Computed values

formula	space group	theory	formation energy [eV per atom]
CsInZr2O6 (cesium indium zirconium oxide)	P4/mmm	GGA-PBE	-2.35
K3SI	R3	GGA-PBE	-1.22